Li8OBr3Cl3 (R-3m); DFT-r2SCAN; formation energy -1.89 eV per atom
C12H13N5O2S (P-1); r2SCAN+rVV10; formation energy -0.17 eV per atom